Computed values

DD-RSH-CAM gives a Pt$_{\mathrm{Sb}}$ center in rhombohedral diantimony tritelluride (R$\bar{3}$m) (remark: this charge state isn't settled) a d$_{min}$(Pt–Te), q = -1 of 2.66 angstrom and a displacement of Pt from the lattice site in charge state -1 of 0.21 angstrom.